crystal; system; functional; remark; ΔE_ads (negative means binding) [eV]
adsorbed CO2 on CH3-terminated amorphous SiO2, with 4.1 CH3 per nm² bonded to surface Si; molecularly adsorbed at 0.69 per nm²; RPBE-D3//r²SCAN+rVV10; "not checked against measurements; one small patch, and a learned potential made the glass; at best metastable, as a reacted form is lower in r2SCAN+rVV10"; -0.31